We ran ωB97M-V//r²SCAN+rVV10 on the etch step CH3Cl(g) → CH3 (on 1 O) + Cl (on 2 Zn) (CH3Cl breaking its C-Cl bond) on clean a-InGaZnO4 (1.16 nm² cell) (remark: not checked against measurements; one patch of a glass that a learned potential made) and found that its adsorption energy before reaction (negative if bound) is -0.98 eV and its reaction energy (from the separated reactants to the product) is -2.43 eV.
We ran RPBE//rev-vdW-DF2 on RuCl2(CO)* → RuCl(CO)* + Cl* on Ru(0001) (remark: this method puts whole depositions too far uphill) and found that its reaction energy (each species adsorbed separately) is -0.93 eV.
We ran HSE06 ΔSCF on r²SCAN+rVV10 geometries on a Cl atom (bonded to Si; Cl-Si 2.26 Å) of intact adsorbed Si2Cl6 on Si(100)-p(2×2) (clean, buckled dimers) (coverage 0.85 per nm²) (remark: not checked against measurements; at best metastable, as a reacted form is lower) and found that its core-level Cl 2p3/2 binding-energy shift (relative to Cl bonded to Si in gaseous Si2Cl6) is -3.38 eV.
When an In atom (bonded to 5 O; 1.83 Å from the defect) at an O vacancy (charge 0; the missing O was bonded to 1 In, 1 Ga and 2 Zn; nearest metals Ga at 1.7 Å, Zn at 1.7 Å, In at 1.8 Å, Zn at 2.3 Å and In at 3.4 Å) in amorphous oxide with a metal composition of In:Ga:Zn = 1:1:2 is calculated with DFT (r2SCAN) (remark: not checked against measurements; a learned potential made the glass; with the core hole its sign may differ), the initial-state In 1s binding-energy shift (relative to its element's mean in the defect-free film) is 0.28 eV and the initial-state In 1s binding-energy shift (relative to the same atom without the defect) is 0.21 eV.
We ran LAK on r²SCAN geometries on an O atom (bonded to 2 In and 2 Zn; 3.85 Å from the defect) at interstitial H (charge +1; as a hydroxyl; nearest metals Zn at 2.2 Å, Ga at 2.4 Å, In at 2.5 Å, In at 2.8 Å and In at 2.9 Å) in amorphous oxide with a metal composition of In:Ga:Zn = 5:1:3 (remark: such values missed their lab check; a learned potential made the glass) and found that its quadrupole coupling C_Q of ¹⁷O is 1.91 MHz.
When MgNi3B2 (P6_422, hexagonal) (r2SCAN structure) is calculated with r²SCAN + Boltzmann transport with a constant relaxation time (remark: this method missed its lab check on Hall coefficients for a constant mean free path; so anisotropic that a polycrystal's value can lie far from the mean), the ordinary weak-field Hall coefficient at 295 K (negative if electron-like) (field along a) is 25.2 ×10⁻¹⁰ m³/C, the ordinary weak-field Hall coefficient at 295 K (negative if electron-like) (field along c) is -9.82 ×10⁻¹⁰ m³/C and the ordinary weak-field Hall coefficient at 295 K (negative if electron-like) (averaged over directions) is 13.5 ×10⁻¹⁰ m³/C.
We ran DFT-PBEsol on the band of the rock of CH2 bonded to two C (mixed with the rock of CH3 bonded to C; one mode per cell) at the reacting site after the step O-H* + Ru(EtCp)(dmpd) → O-Ru(EtCp)* + Hdmpd (dmpd = 2,4-dimethylpentadienyl) on OH-terminated α-cristobalite SiO2(101) with 4.9 single Si-OH groups per nm² (1.6 nm² cell) (remark: not checked against measurements; the product may have lower forms; rough, from few k-points) and found that its infrared intensity (per cell, summed over both in-plane directions) is 13 km/mol.
When the reaction HF(g) → HF(surface, split or whole) on rearranged F-containing amorphous Al2O3 after adsorption of 7.2 HF/nm² (1.11 nm² cell) is calculated with RPBE//r²SCAN+rVV10 (remark: not checked against measurements; a rebuilt layer, which a real surface needn't reach; one patch of a glass that a learned potential made), the mean reaction energy (from zero up to this coverage) is -0.78 eV and the mean reaction energy (from 5.4 per nm² up to this coverage) is -0.83 eV.
We ran rev-vdW-DF2 on the band of the antisymmetric C-H stretch of CH3 bonded to N (the lower in wavenumber of 2 such; 2 modes per cell) at the reacting site after the step N-H* + Hf(NEtMe)4 → N-Hf(NEtMe)3* + HNEtMe on β-Si3N4(0001) with 6.0 NH2 and 6.0 NH per nm² (1.5 nm² cell) (remark: the product may have lower forms) and found that its mean length of the stretching bonds is 1.111 Å.
We ran ωB97X-D3(BJ) on the [WCl5···SiH(NH2)3]‡ transition state on the gas-phase pathway to WHCl4 + SiCl(NH2)3 (doublet path; second reactant: a molecular model of a hydride on nitride; surface modeled: silicon nitride) (remark: another of the model's groups binds in the highest saddle, which may lie too low) and found that its net spin population on the first reactant's atoms is 0.98.
When the reaction O-Hf(C5H5)(NMe2)2* + H2O → O-Hf(C5H5)(NMe2)(OH)* + HNMe2 (co-reactant's ligand exchange; following O-H* + HfCp(NMe2)3 → O-Hf(C5H5)(NMe2)2* + HNMe2; the grafted Hf is bonded to two O and one OH of the surface) on hydroxylated m-HfO2(001) (7.6 bridging OH nm⁻²) (1.06 nm² cell) is calculated with transition-state theory on rev-vdW-DF2//r²SCAN+rVV10 (remark: r2SCAN+rVV10 missed its lab check on barriers; a higher saddle may lie on the way; the barrier may be largely the molecule's release from another site), the log10 of the rate constant of crossing the barrier in s⁻¹ (from the adsorbed state, 300 °C) is 5.0 and the log10 of the rate constant of crossing the barrier in s⁻¹ (from the adsorbed state, 400 °C) is 6.1.
When substitutional Cl on the S site neighboring substitutional O on the S site in 2H-molybdenum disulfide (P6_3/mmc, hexagonal) (2H polytype, at the measured lattice, charge +1) is calculated with DFT (r2SCAN) (remark: such values missed their lab check, which had only other elements), the initial-state Mo 3d binding-energy shift from the perfect crystal (mean over 3 atoms 1.8 Å from the defect's centre) is 0.89 eV, the initial-state S 2p binding-energy shift from the perfect crystal (mean over 6 atoms 3.4 Å from the defect's centre) is 0.48 eV and the initial-state S 2p binding-energy shift from the perfect crystal (mean over 6 atoms 3.7 Å from the defect's centre) is 0.45 eV.
When solid Cu(C11H19O2)(C8H18Si2) (C11H19O2 has SMILES CC(C)CC(=O)C=C([O-])C(C)(C)C, C8H18Si2 has SMILES C[Si](C)(C)C#C[Si](C)(C)C) (molecular crystal, space group P21/c, 4 formula units per primitive cell) is calculated with rev-vdW-DF2, the density is 1.216 g/cm³, the lattice constant along the unique axis is 19.937 Å and the lowest optical phonon wavenumber at Γ is 25 cm-1.
When the reaction cyclo[CH2CH2CH2CH2CH]* → cyclo[CH2CH2CH2CHCH]* + H* on Ni/Si-terminated NiSi(010) (axes b < a < c) is calculated with RPBE//rev-vdW-DF2, the activation barrier from the adsorbed reactant is 1.10 eV.
We ran PBE0-D3(BJ)//ωB97X-D3(BJ) on gas-phase negative ion formation via e⁻ + TaOI2 → TaI2⁻ + O (remark: not checked against measurements; a ground state's spin is unsure) and found that its thermochemical threshold energy at 0 K is 6.30 eV.
We ran RPBE-D3//r²SCAN+rVV10 on HfCl4 adsorbed on fluorinated monoclinic ZrO2(-111), with 18.0 F per nm² (coverage 0.75 per nm², intact) (remark: not checked against measurements; the surface is metastable, as it has a lower form; a bond of the surface opens) and found that its adsorption energy (negative if bound) is -0.20 eV.
When the gas-phase reaction PH2(NMe2) → PH3 + MeN=CH2 is calculated with transition-state theory on ωB97M(2)//PBE0-D3(BJ) (remark: not checked against measurements), the log10 of the high-pressure rate constant in s⁻¹ (200 °C) is -23.3, the log10 of the high-pressure rate constant in s⁻¹ (300 °C) is -16.9 and the log10 of the high-pressure rate constant in s⁻¹ (400 °C) is -12.4.
When dissociation of adsorbed H2O2 into 2 adsorbed OH on Mo(110) is calculated with optB88-vdW//rev-vdW-DF2 (remark: the same calculation in rev-vdW-DF2 missed its lab check; no saddle, as the path falls straight to the products; a reactant or product has no intact minimum), the energy of the proposed path's top relative to the gas-phase reactant is -1.99 eV.
When an O atom (bonded to 1 In and 2 Ga; 3.46 Å from the defect) at an O vacancy holding one H (charge -1; as H on metal; the missing O was bonded to 3 In and 1 Ga; nearest metals Ga at 1.7 Å, In at 1.8 Å, In at 2.5 Å, Ga at 3.6 Å and Ga at 3.7 Å) in indium gallium oxide (amorphous, 1 In per 1 Ga) is calculated with HSE06 on r²SCAN geometries (remark: such values missed their lab check; a learned potential made the glass; metals trap two of the electrons, and in HSE06 such forms are almost never as stable as charge +1), the quadrupole coupling C_Q of ¹⁷O is 4.91 MHz.
When the reaction Si-OH + H2 → Si-H + H2O of one molecule with one Si-OH bond in non-crystalline SiO2 with 1 mol of OH per 6 mol of Si (simulation cell Si36O75H6) (at one 1.61 Å bond picked as typical, with the attacked Si bonded to 4 O, and the leaving O to 1 H and 1 Si at an angle of 127° to the bond) is calculated with PBE0-D3(BJ) on r²SCAN+rVV10 geometries (remark: not checked against measurements; the glass is a bond-switching model), the energy of the molecule beside the bond before it reacts (relative to the free gas and the empty glass) is -0.14 eV.
When an unsupported 5-cation-layer (111) slab cleaved from ferroelectric o-Hf0.5Zr0.5O2 (Pca21) (polar axis c, Hf and Zr in alternate planes, at +1.5% biaxial strain, with 1 × (OH⁻ added on the positive face and H⁺ added on the negative face) per 47 Å² cell) is calculated with r²SCAN+rVV10 (remark: not checked against measurements; sensitive to the arrangement of H; the k-mesh can miss a band edge), the ionisation energy (polarization's positive face) is 6.55 eV, the ionisation energy (polarization's negative face) is 5.86 eV, the electron affinity (polarization's positive face) is 2.51 eV, the electron affinity (polarization's negative face) is 1.82 eV and the computed band gap (counting any surface states) is 4.04 eV.
When the gas-phase dissociative ionization e⁻ + WO2I → WO2⁺ + I + 2 e⁻ is calculated with CCSD(T)//ωB97X-D3(BJ) (remark: not checked against measurements; some of this molecule's thresholds have a large triples correction), the thermochemical threshold energy at 0 K is 12.04 eV.
We ran a mean-field microkinetic model on r²SCAN+rVV10//rev-vdW-DF2 (worse than guessing on published processes) on thermally activated (plasma-free) ALD of Mo3Si on Mo3Si(110) with Si termination, exposures in the order MoF6, SiHCl3, H2 (doses: 10 Pa for 2 s then 100 Pa for 10 s then 100 Pa for 10 s, with 5 s purges) (remark: this model missed its lab check; some by-products' volatility is assumed; saturation is unsure, as dense layers rebuild the surface; no growth of Mo3Si; that may be false, as this functional puts deposition too far uphill; the outcome rests on a by-product's vapour pressure, which is very unsure) and found that its net Mo growth per cycle (200 °C) is -0.015 atoms/nm² and its net Si growth per cycle (200 °C) is -0.0053 atoms/nm².
We ran DFT (r2SCAN) on a Zn atom (bonded to 3 O; to 4 O without the defect; 1.84 Å from the defect) at an O vacancy (charge 0; the missing O was bonded to 1 In, 1 Ga and 2 Zn; nearest metals In at 1.4 Å, Zn at 1.8 Å, Zn at 2.6 Å, Ga at 3.0 Å and Ga at 3.6 Å) in amorphous oxide with a metal composition of In:Ga:Zn = 3:1:2 (remark: not checked against measurements; a learned potential made the glass; with the core hole its sign may differ) and found that its initial-state Zn 1s binding-energy shift (relative to its element's mean in the defect-free film) is 0.50 eV and its initial-state Zn 1s binding-energy shift (relative to the same atom without the defect) is 0.56 eV.
We ran HSE06 ΔSCF on r²SCAN+rVV10 geometries on a C atom (bonded to H and 3 C; one of 3 alike) of gaseous triisobutylaluminium (Al(iBu)3) (isolated molecule) (remark: its lab check passed, but lacked some of these elements) and found that its core-level C 1s binding energy (from the vacuum level, calibrated to one measured line) is 290.40 eV and its core-level C 1s binding-energy shift (relative to C bonded to 4 H in gaseous CH4) is -0.44 eV.
When a free-standing (101)-cut membrane of rutile-structured TiO2 (P42/mnm) comprising 10 cationic layers (bare) is calculated with r²SCAN+rVV10 (remark: not checked against measurements), the surface energy (mean of both faces) is 1.47 J/m² and the magnitude of the difference between its faces' vacuum levels is 0.00 eV.
We ran r²SCAN on r²SCAN+rVV10 geometries on La in place of Zr paired with a vacancy of O at the 180° domain wall on (010) in polar orthorhombic (Pca21) ZrO2 (with the tetragonal pattern reversed and the polar layers in register, which is locally Pbca, charge +1, defect at (0, 0, 0) and (0.25, -0.25, -0.25) of the non-polar parent's cell, 3-fold O site, one defect per 54 Å² of wall, wall moving with oxygen crossing the cation plane) (remark: not checked against measurements) and found that its barrier for the same area of wall without the defect is 0.688 eV.
We ran DFT (r2SCAN) on N on O's site next to a vacancy of O in beta-Ga2O3 (C2/m) (charge -1, at a 4-fold site of O and a 3-fold site of O, C1 symmetry, local vibrational mode: the only one, mainly a stretch of Ga-N) (remark: may lie within the host's longitudinal optical band) and found that its share of the mode's kinetic energy (on the defect's N) is 0.73, its share of the mode's kinetic energy (on a nearby O) is 0.14 and its share of the mode's kinetic energy (on a Ga 1.86 Å from the defect's N) is 0.03.
We ran DFT (r2SCAN) on H interstitial in amorphous In-Zn-O (In:Zn = 1:3) (153-atom sample no. 7) (remark: a learned potential made the glass; not checked against measurements) and found that its mean energy over all O sites, relative to the most stable form found (charge +1) is 0.86 eV and its standard deviation of the energy over all O sites (charge +1) is 0.37 eV.
When the reaction SiCl2(g) → SiCl2* (addition to dangling bonds; the Si atom bridges the two sites) at two neighbouring atoms of a step's edge (bare Si and bare Si) on otherwise H-covered 4H-SiC(000-1) with bilayer steps (2.62 nm² cell) is calculated with HSE06-D3(BJ)//r²SCAN+rVV10 (remark: not checked against measurements; a structure isn't fully relaxed; its electronic state is in doubt), the reaction energy (from the separated reactants to the product) is -3.78 eV.
We ran HSE06 on r²SCAN geometries on an O atom (bonded to 2 In and 2 Ga; 2.96 Å from the defect) at interstitial H (charge -1; as a hydroxyl; nearest metals Ga at 2.5 Å, In at 2.7 Å, In at 3.0 Å, In at 3.0 Å and In at 3.3 Å) in amorphous oxide with a metal composition of In:Ga:Zn = 3:1:1 (remark: such values missed their lab check; a learned potential made the glass; it may ionize in a larger cell; metals trap two of the electrons, and in HSE06 such forms are almost never as stable as charge +1; includes a lasting rearrangement of the glass) and found that its quadrupole coupling C_Q of ¹⁷O is 3.47 MHz.
We ran r²SCAN+rVV10 on a tetragonal PbTiO3(001) film (space group P4mm) between two short-circuited SrO-terminated SrRuO3(001) electrodes (17 cation planes thick, ending in TiO2, cubic perovskite SrRuO3 strained to fit the film, abrupt single-domain model, planes counted from the interface that the polarization points away from) (remark: not checked against measurements) and found that its density of states at the Fermi level in cation plane 7 is 4.4e-07 per eV per cation, its density of states at the Fermi level in cation plane 8 is 6.8e-08 per eV per cation, its density of states at the Fermi level in cation plane 9 is 1.9e-07 per eV per cation, its density of states at the Fermi level in cation plane 10 is 4.2e-08 per eV per cation, its density of states at the Fermi level in cation plane 11 is 2.5e-06 per eV per cation and its density of states at the Fermi level in cation plane 12 is 8.2e-07 per eV per cation.